{"compound": "cubic Hf₇TaC₈", "space_group": "Fm3̄m, No. 225", "method": "r²SCAN", "bulk modulus [GPa]": 258}
{"compound": "monoclinic TaMoO₅", "space_group": "C2/c, No. 15", "method": "r2SCAN+U", "bulk modulus [GPa]": 206}
{"compound": "layered LiRhO₂", "space_group": "R3̄m, No. 166", "method": "r2SCAN+rVV10", "bulk modulus [GPa]": 140}
{"compound": "rhombohedral ordered Cd₀.₈Zn₀.₂S", "space_group": "R3m, No. 160", "method": "r²SCAN", "bulk modulus [GPa]": 63}